First-principles data

- gaseous MgCpCl, name: chloro(cyclopentadienyl)magnesium: ωB97M-V//ωB97X-D3(BJ) ΔE_relax (cation, neutral geometry → cation geometry) -0.37 eV
- gaseous Mo(CO)5(NMe3), name: pentacarbonyl(trimethylamine)molybdenum: ωB97M-V//ωB97X-D3(BJ) ΔE_relax (cation, neutral geometry → cation geometry) -0.35 eV, energy change of the anion on relaxation from the neutral geometry (anion consists of weakly bound fragments) -0.42 eV
- gaseous AlCl2(iPr-amd), name: dichloro(N,N'-diisopropylacetamidinato)aluminium: ωB97M-V//ωB97X-D3(BJ) ΔE_relax (cation, neutral geometry → cation geometry) -0.29 eV
- gaseous MoF5(hmds), name: (bis(trimethylsilyl)amido)pentafluoromolybdenum: ωB97M-V//ωB97X-D3(BJ) (remark: the ion is at best metastable) ΔE_relax (cation, neutral geometry → cation geometry) -0.80 eV